First-principles data

According to r²SCAN+rVV10, a two-dimensional structure of GeBiSbTe4 (R3m) (2 ML) (remark: doubtful) has an ionisation energy of 5.32 eV. According to GGA-PBE, the (100) surface plane of InGaSeTe (C2) (thickness t = 8.4 Å) has an ionisation energy of 4.93 eV. At the LDA level, the (110) surface plane of stishovite (silica) (thickness t = 5.9 Å) shows an ionisation energy of 8.39 eV. Experimentally, SiO2 (amorphous) has an ionisation energy of 9.4 eV. According to HSE, a 2D sheet of Hf$_{3}$SeS$_{5}$ has an ionisation energy of 6.70 eV. According to GGA-PBEsol, the (010) surface plane of InGa$_{2}$Al$_{3}$As$_{6}$ (Cm) (thickness t = 12.2 Å) has an ionisation energy of 5.17 eV. At the PW91 level, the (11$\bar{2}$0) surface plane of ordered Sn$_{0.5}$Ge$_{0.5}$ (P6$_{3}$mc) (8.6 Å thick hydrogen-passivated film) shows an ionisation energy of 4.73 eV. At the GGA-PBEsol level, the (001) surface of Al2SiO5 (Cmcm) (4.5 Å film) shows an ionisation energy of 5.27 eV. According to HSE06@PBE, the (100) surface plane of LaSi$_{2}$NbO$_{8}$ (I$\bar{4}$m2) (thickness t = 6.9 Å) has an ionisation energy of 8.36 eV. At the GGA-PBE level, the (11$\bar{2}$0) surface plane of ordered Ga$_{0.5}$Al$_{0.5}$P (P3m1) (thickness t = 7.8 Å) shows an ionisation energy of 5.69 eV. According to r²SCAN, the (100) surface of GeSiO4 (Cmmm) (12.1 Å film) has an ionisation energy of 8.45 eV. According to MS2, a sheet of InSbSe3 (R3m) (2 layers) (remark: doubtful) has an ionisation energy of 4.90 eV. At the LDA level, the (11$\bar{2}$0) surface plane of 2H-gallium phosphide (thickness t = 7.6 Å) shows an ionisation energy of 5.70 eV. Experimentally, GaP (F-43m) has an ionisation energy of 5.83 eV (photothreshold). According to GGA-PBE, the (010) surface of YSc2N3 (Immm) (4.6 Å film) has an ionisation energy of 3.05 eV. At the WC level, the (11$\bar{2}$0) surface plane of BeGeAs$_{2}$ (R3m) (thickness t = 7.6 Å) shows an ionisation energy of 4.98 eV. According to GGA-PBEsol, the (0001) surface plane of α-gallium oxide (thickness t = 6.7 Å) has an ionisation energy of 7.20 eV. According to PBE+rVV10L, a 2D sheet of alpha-tin monoxide (4-layer-thick film) has an ionisation energy of 4.28 eV. In experiments on SnO (P4/nmm), the ionisation energy is 4.65 eV (film, p-type, measured in air, photoelectron spectroscopy in air). At the PBE+D3 level, the (11-20) surface of wurtzite CdS (P63mc) (10.5 Å film) shows an ionisation energy of 6.06 eV. Measurements on CdS (P63mc) find an ionisation energy of 7.21 eV. At the GGA-PBEsol level, the (010) surface plane of iron arsenic sulfide (P2$_{1}$/c) (thickness t = 11.2 Å) (remark: doubtful) shows an ionisation energy of 4.85 eV. At the LDA level, the (11$\bar{2}$0) surface plane of wurtzite zinc sulfide (P6$_{3}$mc) (thickness t = 9.5 Å) shows an ionisation energy of 6.34 eV. Measurements on ZnS (phase not stated) find an ionisation energy of 7.5 eV (photothreshold). At the LDA level, the (100) surface of HgZnF4 (Cmmm) (14.0 Å film) shows an ionisation energy of 8.13 eV. According to r²SCAN, the (110) surface of TiS2 (I-42d) (9.6 Å film) (remark: doubtful: the cells may differ in a second way, such as a distortion that only some of them made, so their differences needn't come from the stated change) has an ionisation energy of 6.73 eV. According to LDA, a 2D sheet of SnBiSbTe$_{4}$ (C2/m) (2-layer-thick film) has an ionisation energy of 5.03 eV. According to HSE, the (11$\bar{2}$0) surface plane of BAlP$_{2}$ (R3m) (thickness t = 8.8 Å) has an ionisation energy of 5.52 eV. According to r²SCAN, the (11$\bar{2}$0) surface plane of BAlAsSb (R3m) (thickness t = 3.8 Å) has an ionisation energy of 5.51 eV.